YAgGe2Se4 (Fmm2) / DFT-r2SCAN / theoretical band gap 0.70 eV